Computed values

When the 119Sn Mössbauer spectrum of Hf6AlSn2 (P-62m) is calculated with r2SCAN meta-GGA, the isomer shift (IS) at the Sn site relative to CaSnO3 or SnO2 is 1.63 mm/s, the Sn quadrupole splitting is -0.82 mm/s, the EFG tensor eigenvalue V_zz for Sn is 9.87 ×10²¹ V/m² and the quadrupole asymmetry parameter for tin is 0.00.